First-principles data

With r²SCAN, we obtain for an O atom (bonded to 1 In and 3 Ga at 1.89 to 2.36 Å) in amorphous-phase InGaZnO₄ (defect-free, melt-quenched sample 6) (remark: such values missed their lab check; a learned potential made the glass) a C_Q(¹⁷O) of -3.25 MHz and an electric field gradient asymmetry parameter of 0.69.